{"formula": "gaseous PtCp2⁺", "case": "doublet, cation of: bis(cyclopentadienyl)platinum", "xc": "ωB97X-D3(BJ)", "charge on the Pt atom from Hirshfeld population analysis (HPA) [e]": 0.49, "Hirshfeld partial charge on each cyclopentadienyl group [e]": 0.25, "net Hirshfeld spin population at the Pt site": 0.44, "Hirshfeld spin population on each cyclopentadienyl ligand": 0.28}
{"formula": "single Au adatom at a densely packed step edge of Nb(110)", "xc": "transition-state theory on PBEsol", "remark": "the same calculation in r2SCAN+rVV10 missed its lab check on barriers; the prefactor is assumed, and may be tenfold off", "rate constant k(25 °C) per path for descent of the step by the exchange mechanism [s⁻¹]": 0.015, "rate constant k(100 °C) per path for descent of the step by the exchange mechanism [s⁻¹]": 8.8, "rate constant k(250 °C) per path for descent of the step by the exchange mechanism [s⁻¹]": 12000, "rate constant k(400 °C) per path for descent of the step by the exchange mechanism [s⁻¹]": 690000}
{"formula": "NTa", "sg": "Fm3̄m", "case": "substrate-free layer, 1.1 nm thick, parallel to the (100) plane, 5-monolayer film, J ∥ [001], 300 K", "xc": "PBEsol + non-self-consistent spin-orbit coupling on rescaled r2SCAN geometries", "remark": "not checked against measurements", "ballistic conductance per unit width at E − EF = -0.2 eV [G₀/nm]": 12.6, "ballistic conductance per unit width at E − EF = -0.1 eV [G₀/nm]": 12.9, "ballistic conductance per unit width at E − EF = +0.1 eV [G₀/nm]": 14.2, "ballistic conductance per unit width at E − EF = +0.2 eV [G₀/nm]": 14.0}
{"formula": "GeSe in non-crystalline form", "case": "reaction Ge-Ge + HCl → Ge-Cl + H-Ge of one molecule with one Ge-Ge bond, typical-bond average, N = 3", "xc": "PBE0-D3(BJ) on r2SCAN+rVV10 geometries", "remark": "the same calculation in r2SCAN+rVV10 missed its lab check on reaction energies; a learned potential made the glass; many such bonds gave no path", "reaction energy relative to the gas-phase molecule and the pristine glass (negative = exothermic) [eV]": 0.86}
{"formula": "the aqueous cleavage of the Si-H bond of Si(OH)3-H by F⁻ with NH4⁺", "case": "3 further explicit waters, etchant at 1 mol/L, its parts already together, associative path", "xc": "ωB97M-V/SMD//B3LYP-D4", "remark": "this method missed its lab check", "ΔGRC relative to isolated reactants (T = 25 °C) [kJ mol⁻¹]": 13.5, "first transition-state free energy referenced to the reactants at infinite separation (silicon–fluorine bond formation, 25 °C) [kJ mol⁻¹]": 32.8, "ΔG(separated reactants → intermediate adduct) at 25 °C [kJ mol⁻¹]": 26.2, "Gibbs free energy ΔG at 25 °C of the second transition state, in which the Si–H bond breaks and hydrogen is transferred, referenced to infinitely separated reactants [kJ mol⁻¹]": 76.1, "ΔG of the product complex vs. separated reactants (25 °C) [kJ mol⁻¹]": -66.7}
{"formula": "amorphous gallium zinc oxide with an atomic Ga:Zn ratio of 5:1", "case": "O atom (bonded to 2 Ga and 1 Zn; 2.66 Å from the defect) at an O vacancy holding one H (charge -1; as H on metal; the missing O was bonded to 3 Ga; nearest metals Ga at 1.9 Å, Ga at 2.0 Å, Ga at 2.5 Å, Ga at 2.9 Å and Zn at 3.0 Å)", "xc": "HSE06 on r2SCAN geometries", "remark": "such values missed their lab check; a learned potential made the glass; metals trap two of the electrons; includes a lasting rearrangement of the glass", "NQCC C_Q for ¹⁷O [MHz]": 4.71}
{"formula": "Si(111), with one OH on each top Si atom", "case": "reaction O-H* + AlMe3 → O-AlMe2* + CH4 (first ligand exchange), 1.15 nm² cell", "xc": "transition-state theory on HSE06-D3(BJ)//r2SCAN+rVV10 with a ωB97M-V cluster correction", "remark": "r2SCAN+rVV10 missed its lab check on barriers", "log10(r/s⁻¹) per free site from the gas at 1 Torr and 300 °C": 3.9, "log10(r/s⁻¹) per free site from the gas at 1 Torr and 400 °C": 3.2, "base-10 log of the elementary-step rate constant, in s⁻¹, from the adsorbed initial state at 100 °C": 5.8, "base-10 log of the elementary-step rate constant, in s⁻¹, from the adsorbed initial state at 200 °C": 7.3, "base-10 log of the elementary-step rate constant, in s⁻¹, from the adsorbed initial state at 300 °C": 8.2, "base-10 log of the elementary-step rate constant, in s⁻¹, from the adsorbed initial state at 400 °C": 8.9}
{"formula": "SiO₂/Si(001) stack", "case": "Si atom (bonded to 1 F at 1.59 Å, 1 O at 1.64 Å and 2 Si at 2.33 to 2.37 Å; bonded to the added F; 0.8 Å into the Si from the interface) at a regular Si-Si bond with added 2 F (charge 0; 1.1 Å into the amorphous SiO2 from the interface) in a stack", "xc": "PBEsol ΔSCF on HSE06 geometries", "remark": "atoms' shifts narrowly missed their lab check; one small model of the interface; atoms move off their sites; the frozen core made Si's shifts 12% too large in test molecules", "Si 2p binding energy shift with respect to the average in the interior of defect-free silicon [eV]": 1.79, "initial-state contribution to the Si 2p core-level shift relative to the mean line position inside the defect-free Si [eV]": 1.10, "total minus initial-state Si 2p binding energy shift, both relative to the interior average of the defect-free Si [eV]": 0.69}
{"formula": "perovskite SrTiO3 with 6 Nd for Sr and 6 Al for Ti in 8 formula units", "case": "one quasi-random cell, stress-free", "xc": "DFT-PBEsol", "remark": "not checked against measurements", "ΔEf w.r.t. 0.25 SrTiO₃ + 0.75 NdAlO₃ (both perovskite) [meV per formula unit]": 59.3}
{"formula": "amorphous In-Ga-Zn oxide (In:Ga:Zn = 1:1:4)", "case": "O atom (bonded to 1 Ga and 3 Zn at 1.89 to 2.00 Å), defect-free, quenched sample 6", "xc": "r2SCAN with semicore states", "remark": "such values missed their lab check; a learned potential made the glass", "NQCC C_Q for ¹⁷O [MHz]": -2.35}
{"formula": "amorphous mixed oxide of indium, gallium and zinc in the atomic proportions 10:1:1", "case": "O atom (bonded to 3 In; 3.07 Å from the defect) at interstitial H (charge -1; as H on metal; nearest metals Zn at 1.9 Å, Ga at 2.0 Å, In at 2.1 Å, In at 3.1 Å and In at 3.1 Å)", "xc": "DFT-r2SCAN", "remark": "not checked against measurements; a learned potential made the glass; usually not the lowest form at this charge; without the cell's charged background, about 0.2 eV higher per unit of positive charge; with the core hole its sign may differ", "O 1s binding energy shift in the initial-state approximation, relative to the O mean in the pristine film [eV]": -0.29, "defect-induced initial-state shift in the O 1s binding energy of the same atom [eV]": 0.01}
{"formula": "Zn_Hf near the a-HfO₂/a-InGa₃Zn₂O₈ interface", "case": "within a-HfO₂, 2.5 Å beyond interface 2, first shell of 6 O", "xc": "HISS", "remark": "one site in one model; includes a wider rearrangement of the stack; involves a charge at which the stack's own anions bond to each other; not converged with the cell's size; the same calculation in HSE06 missed its lab check", "defect effective U parameter centered on charge state +1 [eV]": -0.85, "defect effective U parameter centered on charge state 0 [eV]": 1.52, "defect effective U parameter centered on charge state -1 [eV]": -1.19}
{"formula": "otherwise bare AlSb(110)", "case": "reaction H2(g) + Cl* → H* + HCl(g) (exchange with a surface group; the molecule's H atom bonds to the surface group's Cl atom, and the rest of the molecule stays on the surface) at a surface Al atom, neighbouring Sb atom carrying H, lateral cell area 1.61 nm²", "xc": "rev-vdW-DF2//r2SCAN+rVV10", "remark": "not checked against measurements", "energy of reaction between isolated reactants and isolated products [eV]": 1.51}
{"formula": "GaSe-prototype AlS (one layer) over a polar α-In₂Se₃-prototype Ga₂S₃ monolayer", "case": "1×1 on 1×1, lattice matched by straining the polar layer, dipole pointing to the GaSe-type AlS on the 4-coordinated-metal side", "xc": "rev-vdW-DF2", "remark": "not checked against measurements", "interlayer separation measured between the facing planes of atoms [Å]": 3.150, "vacuum-to-vacuum electrostatic potential step (top minus bottom) [V]": 1.450}
{"formula": "CoSi2", "sg": "Fm-3m", "case": "Ga migration by the vacancy mechanism, on Si's site, paired with a vacancy of Si", "xc": "RPBE on r2SCAN geometries", "remark": "not checked against measurements; a structure wasn't relaxed in its final electronic state; a saddle isn't fully relaxed; an upper bound; activation energies built on it missed their lab check", "barrier to long-range 3D migration [eV]": 1.49, "energy of the highest solute–vacancy exchange transition state above the lowest-energy solute–vacancy pair [eV]": 0.95}
{"formula": "an isolated pair of neutral Re and Ir atoms", "case": "lowest electronic state found, relative to the separate atoms", "xc": "scalar-relativistic MP2", "remark": "not checked against measurements; lacks spin-orbit coupling, which matters here; far from CCSD(T), as second order isn't enough", "two-body interaction energy at 1.6 Å separation [eV]": 8.541, "two-body interaction energy at 1.8 Å separation [eV]": -1.483}
{"formula": "4H-SiC(0001̄):H (1 ML H on the top C layer) after substitution of 6.1 H nm⁻² by Br", "case": "cell area 0.98 nm²", "xc": "r2SCAN+rVV10", "remark": "on the hexagonally stacked one of this polytype's two terraces; this method missed its lab check on level shifts", "highest occupied energy level in the top half of the slab with respect to vacuum [eV]": -5.75, "CBM of the slab's upper half vs. vacuum [eV]": -3.01}
{"formula": "gallium and lanthanum co-doped AlN, hexagonal BN-like polymorph with planarity enforced, 12.5% and 12.5% of cation sites respectively", "case": "stress-free, Al₃₆Ga₆La₆N₄₈ SQS supercell, one configuration", "xc": "r2SCAN+rVV10", "effective coordination number of Al": 4.0, "average bond distance of Al to its bonded neighbors [Å]": 1.933, "effective coordination number of La": 4.6, "average bond distance of La to its bonded neighbors [Å]": 2.337, "effective coordination number of Ga": 4.2, "average bond distance of Ga to its bonded neighbors [Å]": 2.012}
{"formula": "amorphous gallium zinc oxide with an atomic Ga:Zn ratio of 1:5", "case": "Zn atom (bonded to 3 O; to 5 O without the defect; 3.60 Å from the defect) at an O vacancy holding one H (charge +1; as H on metal; the missing O was bonded to 2 Ga and 1 Zn; nearest metals Ga at 1.7 Å, Zn at 2.0 Å, Ga at 2.9 Å, Zn at 3.1 Å and Ga at 3.4 Å)", "xc": "HSE06 on r2SCAN geometries", "remark": "such values missed their lab check; a learned potential made the glass; the sign means little, as η is near 1", "⁶⁷Zn quadrupole coupling constant (C_Q) [MHz]": -48.9}
{"formula": "the reaction OH* → H* + O* on Si-terminated IrSi(011) (axes b < a < c) precovered with 15.3 Si per nm²", "case": "1.57 nm² cell", "xc": "RPBE//rev-vdW-DF2", "remark": "the surface itself rearranges; the barrier may be too high, as the path starts above the reactants' lowest state; the layer is metastable", "Ea,rev (from separately adsorbed products) [eV]": 1.87}
{"formula": "amorphous Ga-Zn oxide (Ga:Zn = 1:2)", "case": "interstitial H (charge 0; as H on metal; nearest metals Zn at 1.8 Å, Zn at 2.3 Å, Zn at 2.4 Å, Ga at 2.7 Å and Ga at 2.8 Å)", "xc": "DFT-HSE06", "remark": "not checked against measurements; a learned potential made the glass; the structure isn't a minimum in HSE06", "energy relative to the mean of the two neighbouring charge states, positive if this form is never stable, counting only the hydride at -1 [eV]": 1.91}
{"formula": "adsorbate-free Ta(110)", "case": "surface Ta atom (bonded to 2 H and 10 Ta; level with the adsorbate-free surface's top heavy atom; one of 2 alike) beside reacted GeH4 (split into GeH (on Ta) and 3 × H (on Ta)), surface concentration Γ = 0.81 nm⁻²", "xc": "r2SCAN on r2SCAN+rVV10 geometries", "remark": "other products may be lower", "Q_Bader of Ta (ground state) [e]": 0.32, "q_Bader(Ta) with the core hole (hole charge included) [e]": -0.39, "spread of the Ta 4f7/2 initial-state shifts across like atoms (highest minus lowest) [eV]": 0.11}
{"formula": "amorphous In-Ga-Zn oxide (In:Ga:Zn = 1:1:2)", "case": "O atom (neighbours Ga at 1.87 Å (which has 4 O), Zn at 1.94 Å (3 O), Zn at 2.11 Å (4 O), In at 2.26 Å (5 O); 2.51 Å from the defect) at an O vacancy with one H 2.1 Å away (charge 0; as H on metal; the missing O was bonded to 1 In, 1 Ga and 2 Zn; the metals nearest to the vacant site are Zn at 1.6 Å, Zn at 1.9 Å, In at 2.2 Å, Ga at 3.0 Å and Ga at 3.5 Å)", "xc": "HSE06 on r2SCAN geometries", "remark": "not checked against measurements; a learned potential made the glass; it may ionize in a larger cell; this form is never the stable one in HSE06", "¹⁷O isotropic hyperfine coupling constant [MHz]": -27.8, "smallest-magnitude principal component of the oxygen-17 hyperfine interaction [MHz]": -22.8, "intermediate-magnitude ¹⁷O A-tensor principal component [MHz]": -23.0, "principal ¹⁷O hyperfine coupling constant of largest magnitude [MHz]": -37.4}
{"formula": "AlH2(hfac) adsorbed on Al/Cu-terminated θ-CuAl2(101)", "case": "hfac: hexafluoroacetylacetonate", "xc": "rev-vdW-DF2", "remark": "this method missed its lab check on binding energies", "harmonic ΔG_ads at 200 °C, 10 Pa [eV]": -0.53, "harmonic ΔG_ads at 300 °C, 10 Pa [eV]": -0.22, "harmonic ΔG_ads at 400 °C, 10 Pa [eV]": 0.08}